Within r²SCAN, SrSiH6 (R-3m, No. 166) is found to have an electron density of states mass of 0.37 m_e, an effective density of conduction states at 300 K of 5.6e+18 per cm³, a distance to the next conduction band of 2.64 eV, a hole mass of 1.3 m_e, a hole density of states mass of 5.0 m_e and an effective density of valence states at 300 K of 2.8e+20 per cm³.
Within r²SCAN, Ba3In2O5Se (P4/mmm) is found to have an electron density of states mass of 0.23 m_e, an effective density of conduction states at 300 K of 2.7e+18 per cm³, a distance to the next conduction band of 1.64 eV, a hole mass of 1.2 m_e, a hole density of states mass of 4.3 m_e and an effective density of valence states at 300 K of 2.2e+20 per cm³.
C32H22F10N2O6 (P-1, No. 2) was studied in r²SCAN+rVV10, where its electron density of states mass equals 9.4 m_e, its effective density of conduction states at 300 K equals 7.2e+20 per cm³, its distance to the next conduction band equals 0.40 eV, its hole mass equals 7.0 m_e, its hole density of states mass equals 5.7 m_e and its effective density of valence states at 300 K equals 3.4e+20 per cm³.
lanthanum selenite (P-1, No. 2) was studied in r²SCAN, where its electron density of states mass equals 5.3 m_e, its effective density of conduction states at 300 K equals 3e+20 per cm³, its distance to the next conduction band equals 0.12 eV, its hole mass equals 7.8 m_e, its hole density of states mass equals 9.2 m_e and its effective density of valence states at 300 K equals 7e+20 per cm³.
chalcopyrite magnesium silicon phosphide was studied in r²SCAN, where its electron density of states mass equals 0.35 m_e, its effective density of conduction states at 300 K equals 5.3e+18 per cm³, its distance to the next conduction band equals 1.14 eV, its hole mass equals 0.54 m_e, its hole density of states mass equals 0.52 m_e and its effective density of valence states at 300 K equals 9.3e+18 per cm³.
AgGaAt4 (I-4, No. 82) was studied in r²SCAN+rVV10, where its electron density of states mass equals 0.25 m_e, its effective density of conduction states at 300 K equals 3.1e+18 per cm³, its distance to the next conduction band equals 1.57 eV, its hole mass equals 1.0 m_e, its hole density of states mass equals 1.6 m_e and its effective density of valence states at 300 K equals 5.1e+19 per cm³.
KTlBeCl4 (P21/m) was studied in r²SCAN+rVV10, where its electron density of states mass equals 4.4 m_e, its effective density of conduction states at 300 K equals 2.3e+20 per cm³, its distance to the next conduction band equals 0.00 eV, its hole mass equals 1.5 m_e, its hole density of states mass equals 2.9 m_e and its effective density of valence states at 300 K equals 1.2e+20 per cm³.
Within r²SCAN, GdSb5O12 (R-3m, No. 166) is found to have an electron density of states mass of 13 m_e, an effective density of conduction states at 300 K of 1.2e+21 per cm³, a distance to the next conduction band of its spin of 0.00 eV, a distance to the conduction bottom of the other spin of 0.10 eV, a hole mass of 2.0 m_e and a hole density of states mass of 6.0 m_e.
Within r²SCAN, NaWO2(PO4) (P2_1/c, No. 14) is found to have an electron density of states mass of 11 m_e, an effective density of conduction states at 300 K of 8.6e+20 per cm³, a distance to the next conduction band of 0.00 eV, a hole mass of 12 m_e, a hole density of states mass of 8.9 m_e and an effective density of valence states at 300 K of 6.7e+20 per cm³.
K3InSb2 (Ibam) was studied in r²SCAN+rVV10, where its electron density of states mass equals 1.0 m_e, its effective density of conduction states at 300 K equals 2.6e+19 per cm³, its distance to the next conduction band equals 0.46 eV, its hole mass equals 3.0 m_e, its hole density of states mass equals 7.9 m_e and its effective density of valence states at 300 K equals 5.6e+20 per cm³.
MgSc2S4 (Fd-3m) was studied in r²SCAN, where its electron density of states mass equals 0.65 m_e, its effective density of conduction states at 300 K equals 1.3e+19 per cm³, its distance to the next conduction band equals 0.10 eV, its hole mass equals 1.1 m_e, its hole density of states mass equals 2.5 m_e and its effective density of valence states at 300 K equals 9.9e+19 per cm³.
Within r²SCAN+rVV10, C22H30FeO4 (P-1, No. 2) is found to have an electron density of states mass of 11 m_e, an effective density of conduction states at 300 K of 9.1e+20 per cm³, a distance to the next conduction band of 0.00 eV, a hole density of states mass of 26 m_e, an effective density of valence states at 300 K of 3.4e+21 per cm³ and a distance to the next valence band of 0.02 eV.
KSr2SbCl8 (P2/m, No. 10) was studied in r²SCAN+rVV10, where its electron density of states mass equals 4.0 m_e, its effective density of conduction states at 300 K equals 2e+20 per cm³, its distance to the next conduction band equals 0.47 eV, its hole mass equals 1.9 m_e, its hole density of states mass equals 2.2 m_e and its effective density of valence states at 300 K equals 8.4e+19 per cm³.
Within r²SCAN+U, manganese(IV) sulfate (R3, No. 146) is found to have an electron density of states mass of 9.2 m_e, an effective density of conduction states at 300 K of 7e+20 per cm³, a distance to the next conduction band of its spin of 0.00 eV, a distance to the conduction bottom of the other spin of 1.87 eV, a hole mass of 9.3 m_e and a hole density of states mass of 9.8 m_e.
Mo3SeCl7 (P3m1) was studied in r²SCAN+U+rVV10, where its electron density of states mass equals 4.7 m_e, its effective density of conduction states at 300 K equals 2.6e+20 per cm³, its distance to the next conduction band of its spin equals 0.10 eV, its hole mass equals 11 m_e, its hole density of states mass equals 5.9 m_e and its effective density of valence states at 300 K equals 3.6e+20 per cm³.
Within r²SCAN+U, TlBi2MnO6 (P1) is found to have an electron density of states mass of 2.6 m_e, an effective density of conduction states at 300 K of 1.1e+20 per cm³, a distance to the next conduction band of its spin of 1.06 eV, a hole mass of 6.2 m_e, a hole density of states mass of 7.9 m_e and an effective density of valence states at 300 K of 5.6e+20 per cm³.
Cs2LiNp3O12 (R-3m) was studied in r²SCAN, where its electron density of states mass equals 22 m_e, its effective density of conduction states at 300 K equals 2.6e+21 per cm³, its distance to the next conduction band equals 0.00 eV, its hole mass equals 3.8 m_e, its hole density of states mass equals 3.9 m_e and its effective density of valence states at 300 K equals 1.9e+20 per cm³.
Mn5O8 (C2/m, No. 12) was studied in r²SCAN+U, where its electron density of states mass equals 6.8 m_e, its effective density of conduction states at 300 K equals 4.4e+20 per cm³, its distance to the next conduction band of its spin equals 0.19 eV, its hole mass equals 2.3 m_e, its hole density of states mass equals 3.4 m_e and its effective density of valence states at 300 K equals 1.6e+20 per cm³.
SrMg2TcN4 (Pmn2_1, No. 31) was studied in r²SCAN, where its electron density of states mass equals 4.5 m_e, its effective density of conduction states at 300 K equals 2.4e+20 per cm³, its distance to the next conduction band of its spin equals 0.00 eV, its hole mass equals 5.3 m_e, its hole density of states mass equals 9.0 m_e and its effective density of valence states at 300 K equals 6.8e+20 per cm³.
CsTl2MgCl5 (Immm) was studied in r²SCAN+rVV10, where its electron density of states mass equals 1.3 m_e, its effective density of conduction states at 300 K equals 3.7e+19 per cm³, its distance to the next conduction band equals 0.22 eV, its hole mass equals 0.87 m_e, its hole density of states mass equals 1.4 m_e and its effective density of valence states at 300 K equals 4.1e+19 per cm³.
Within r²SCAN+rVV10, Rb2TlNpBr6 (P21/c) is found to have an electron density of states mass of 16 m_e, an effective density of conduction states at 300 K of 1.6e+21 per cm³, a distance to the next conduction band of its spin of 0.00 eV, a distance to the conduction bottom of the other spin of 0.77 eV, a hole mass of 20 m_e and a hole density of states mass of 7.4 m_e.
Within r²SCAN+rVV10, C24H20Cl2CuN4O4 (P-1, No. 2) is found to have an electron density of states mass of 6.6 m_e, an effective density of conduction states at 300 K of 4.3e+20 per cm³, a distance to the next conduction band of its spin of 0.29 eV, a distance to the conduction bottom of the other spin of 0.36 eV, a hole mass of 38 m_e and a hole density of states mass of 9.0 m_e.
Within r²SCAN, GdAg2O4 (C2/c, No. 15) is found to have an electron density of states mass of 3.6 m_e, an effective density of conduction states at 300 K of 1.7e+20 per cm³, a distance to the next conduction band of its spin of 0.00 eV, a hole mass of 11 m_e, a hole density of states mass of 16 m_e and an effective density of valence states at 300 K of 1.6e+21 per cm³.
Within r²SCAN, Ba3MgNp2O9 (P-3m1, No. 164) is found to have an electron density of states mass of 6.7 m_e, an effective density of conduction states at 300 K of 4.4e+20 per cm³, a distance to the next conduction band of its spin of 0.03 eV, a hole mass of 4.3 m_e, a hole density of states mass of 4.4 m_e and an effective density of valence states at 300 K of 2.3e+20 per cm³.
AcCuCl4 (I4_1/a, No. 88) was studied in r²SCAN+rVV10, where its electron density of states mass equals 3.2 m_e, its effective density of conduction states at 300 K equals 1.5e+20 per cm³, its distance to the next conduction band equals 0.22 eV, its hole mass equals 9.7 m_e, its hole density of states mass equals 9.1 m_e and its effective density of valence states at 300 K equals 6.9e+20 per cm³.
Within r²SCAN+U+rVV10, Mn(SO4)(OH)·2H2O (P21/c) is found to have an electron density of states mass of 2.1 m_e, an effective density of conduction states at 300 K of 7.6e+19 per cm³, a distance to the next conduction band of its spin of 0.00 eV, a distance to the conduction bottom of the other spin of 2.31 eV, a hole mass of 8.3 m_e and a hole density of states mass of 7.1 m_e.
Within r²SCAN, calcium zirconate (P4/mbm, No. 127) is found to have an electron density of states mass of 1.1 m_e, an effective density of conduction states at 300 K of 3e+19 per cm³, a distance to the next conduction band of 0.00 eV, a hole mass of 1.3 m_e, a hole density of states mass of 3.5 m_e and an effective density of valence states at 300 K of 1.6e+20 per cm³.
Within r²SCAN+rVV10, C14N4Cl4F6 (P-1, No. 2) is found to have an electron density of states mass of 6.3 m_e, an effective density of conduction states at 300 K of 3.9e+20 per cm³, a distance to the next conduction band of 1.21 eV, a hole mass of 3.8 m_e, a hole density of states mass of 4.9 m_e and an effective density of valence states at 300 K of 2.7e+20 per cm³.
FeMoCl6 (P-31c, No. 163) was studied in r²SCAN+U+rVV10, where its electron density of states mass equals 28 m_e, its effective density of conduction states at 300 K equals 3.7e+21 per cm³, its distance to the next conduction band of its spin equals 0.00 eV, its hole mass equals 14 m_e, its hole density of states mass equals 15 m_e and its effective density of valence states at 300 K equals 1.4e+21 per cm³.
Within r²SCAN+rVV10, Na3Bi2NpSe6 (C2/m, No. 12) is found to have an electron density of states mass of 1.5 m_e, an effective density of conduction states at 300 K of 4.8e+19 per cm³, a distance to the next conduction band of its spin of 0.25 eV, a hole mass of 22 m_e, a hole density of states mass of 11 m_e and an effective density of valence states at 300 K of 9.3e+20 per cm³.
Within r²SCAN+rVV10, C6H14Mn2N2O10P2 (P21/c) is found to have an electron density of states mass of 11 m_e, an effective density of conduction states at 300 K of 8.9e+20 per cm³, a distance to the next conduction band of its spin of 0.00 eV, a hole mass of 29 m_e, a hole density of states mass of 17 m_e and an effective density of valence states at 300 K of 1.8e+21 per cm³.
RbPbPS4 (Pnma, No. 62) was studied in r²SCAN+rVV10, where its electron density of states mass equals 1.9 m_e, its effective density of conduction states at 300 K equals 6.7e+19 per cm³, its distance to the next conduction band equals 0.00 eV, its hole mass equals 4.2 m_e, its hole density of states mass equals 12 m_e and its effective density of valence states at 300 K equals 9.9e+20 per cm³.